Simulation summary

[PBEsol] (11-20)-oriented trigonal TaWMo2P4 surface (No. 156), slab thickness = 8.1 Å: specific surface energy = 2.73 J/m^2